Computed values

a-Ta<sub>2</sub>O<sub>5</sub> (4.7 OH nm⁻²) bearing Mo(cht)(CO)<sub>2</sub>* from Mo(cht)(CO)<sub>3</sub> → Mo(cht)(CO)<sub>2</sub>* + CO, H2 adsorbed, 1.27 nm² supercell, gas pressure 10 Pa by transition-state theory on r2SCAN+rVV10 (remark: not checked against measurements; one patch of a glass that a learned potential made; the slab has a lower form) → log10 of the equilibrium fractional coverage by the intact molecule at 250 °C, ignoring reactions -8.4
amorphous SiO<sub>2</sub> surface with an OH density of 4.1 nm⁻², Mo(CO)6 adsorbed on a full inhibitor layer of octylphosphonic acid (bound by OctPO3H2 + OH* → PC8H18O3* + H2O; 4.1 per nm²), less one molecule per cell,, 1.45 nm² supercell, gas pressure 10 Pa by transition-state theory on HSE06-D3(BJ)//r2SCAN+rVV10 (remark: not checked against measurements; one patch of a glass that a learned potential made; the reference layer relaxed to a lower form; the slab has a lower form; with estimated vibrations) → log10 of the equilibrium fractional coverage by the intact molecule at 250 °C, ignoring reactions -8.4
hydroxylated monoclinic ZrO2(-111), with 4.5 bridging OH per nm², carrying the product of O-H* + MoO2(acac)2 → O-MoO2(acac)* + Hacac, H2 adsorbed, 1.33 nm² supercell, gas pressure 10 Pa by transition-state theory on r2SCAN+rVV10 (remark: not checked against measurements) → log10 of the equilibrium fractional coverage by the intact molecule at 250 °C, ignoring reactions -7.7
amorphous HfO2 with 6.7 OH per nm², carrying the product of O-H* + Ru(cymene)(chd) → O-Ru(cymene)(chd·H)*, H2 adsorbed, 1.19 nm² cell, gas at 10 Pa by transition-state theory on ωB97M-V//r2SCAN+rVV10 (remark: not checked against measurements; one patch of a glass that a learned potential made) → log10 of the equilibrium fractional coverage by the intact molecule at 250 °C, ignoring reactions -7.6